Computed values

Compound  Symmetry  System  Theory  Remark  Formation energy E_f [eV]
C3Mo3TaW2  Cm, #8  V(Mo)^{×} (site 2 of 3), 27-atom supercell, elemental reference states  WC  doubtful: it includes the strain energy of another functional's geometry  2.91
Li2MgSi  F-43m, #216  V(Li)^{×} (next to 4 Li and 4 Mg), 64-atom supercell, elemental reference states  PET-OMat-S (machine-learned potential)  -  -0.11
Nb2Mo4IrAl  Pm  neutral Ir-on-Nb antisite (site 1 of 2), 32-atom cell, from the pure elements  PET-OMAD-S (machine-learned potential)  -  0.05
Se8Sn2TaTi  C2/m, #12  V(Se)^{×} (site 1 of 4), 24-atom supercell, elemental reference states  optB88-vdW  doubtful: it includes the strain energy of another functional's geometry  0.91
Ge8S3Te5  Pm, #6  H(i)^{×}, 32-atom supercell, elemental reference states  DFT-PBEsol  -  1.02
GeSi2C2Sn  P1  neutral C vacancy (site 1 of 3), 24-atom cell, from the pure elements  hybrid DFT (HSE06)  doubtful: it includes the strain energy of another functional's geometry  -0.99
AgLa2Ni  P21/m, #11  Ag(La)^{×} (next to 3 Ag and 4 Ni), 32-atom supercell, elemental reference states  PET-OMat-S (machine-learned potential)  -  0.83
B2Ga2O7Sr  Cmcm, #63  V(Ga)^{×}, 48-atom supercell, elemental reference states  hybrid DFT (HSE06)  -  10.41
CoRhTaZn  F-43m, #216  Ta(Co)^{×}, 32-atom supercell, elemental reference states  SevenNet-0 (machine-learned potential)  -  0.72
Ag3Mg3Pd2  P-62m, #189  V(Ag)^{×}, 24-atom supercell, elemental reference states  DFT-PBEsol  -  1.06
Sr2MgZn4Si3  P-4m2  neutral Sr vacancy, 30-atom cell, from the pure elements  DFT (r2SCAN)  -  3.20
Cd3SSe2  P3m1, #156  V(Se)^{×} (site 1 of 4), 36-atom supercell, elemental reference states  DFT-PBEsol  -  2.65
TaCuGaAl  Pmmm  neutral Ta vacancy, 32-atom cell, from the pure elements  PET-OMat-S (machine-learned potential)  -  0.81
STe3Zn4  R3m, #160  V(Zn)^{×} (site 4 of 4), 32-atom supercell, elemental reference states  r2SCAN+SOC  doubtful: it includes the strain energy of another functional's geometry  2.38
AlAs2Na3  Ibam, #72  V(As)^{×}, 48-atom supercell, elemental reference states  DFT (LDA)  doubtful: it includes the strain energy of another functional's geometry  2.77
Ba3Sb3Y  C2/c, #15  V(Sb)^{×} (next to 6 Ba and 1 Y), 28-atom supercell, elemental reference states  SCAN+rVV10  doubtful: it includes the strain energy of another functional's geometry  3.36